First-principles data

outward silicon transport at the (110)-oriented tantalum surface (silicon at 1.6 atoms/nm², subsurface-to-surface, from the lowest-energy site 2.15–4.3 Å deep to the lowest-energy surface site) was studied in BEEF-vdW on rescaled rev-vdW-DF2 geometries (remark: not checked against measurements; metastable, as a structure with a displaced host atom lies over 1 eV lower; the saddle leads to a state with a displaced host atom; not the effective barrier, as the route passes a lower minimum that would trap the atom), where its energy of the saddle point relative to the starting site, without zero-point energy equals 1.15 eV.

outward diffusion of Cl at the Si-terminated C49-TiSi2(021) surface (axes a < c < b, 1.2 Cl atoms/nm², from its most stable site 2.37 to 4.73 Å deep to that up to 2.37 Å deep) was studied in r²SCAN+rVV10 on rescaled rev-vdW-DF2 geometries (remark: not checked against measurements; the real surface would probably be partly covered by its own adatoms; metastable, as a structure with a displaced host atom lies over 1 eV lower; the saddle leads to a state with a displaced host atom; not the effective barrier, as the route passes a lower minimum that would trap the atom), where its energy of the saddle point relative to the starting site, without zero-point energy equals 0.77 eV.

Within BEEF-vdW on rescaled rev-vdW-DF2 geometries, inward diffusion of B on N-terminated ε-TaN (10-11) (B coverage 1.2 atoms/nm², from the most stable surface site to the most stable subsurface site up to 2.15 Å deep) (remark: not checked against measurements; a lower route may have been missed; the saddle leads to a state with a displaced host atom; not the effective barrier, as the route passes a lower minimum that would trap the atom) is found to have an energy of the saddle point relative to the starting site, without zero-point energy of 2.35 eV.

near-surface diffusion of F deeper into Si/Ti-terminated TiSi(210) (axes b < c < a, the most weakly bound atom of an adsorbed layer of 10.3 F atoms/nm² (10 per cell), with the others left on the surface, from its most stable site up to 2.15 Å deep to that 2.15 to 4.3 Å deep) was studied in rev-vdW-DF2 (remark: not checked against measurements; metastable, as a structure with a displaced host atom lies over 1 eV lower; not the effective barrier, as the route passes a lower minimum that would trap the atom), where its energy of the saddle point relative to the starting site, without zero-point energy equals 0.97 eV.